revPBE predicts that GaAl3N4 (Pm) (remark: doubtful: it includes the strain energy of another functional's geometry) has an energy of formation of -1.04 eV/atom. HSE06@PBE gives AlGaAs2 (P3m1) (lattice fixed to that of GaAlP2) a calculated smallest direct gap of 2.346 eV.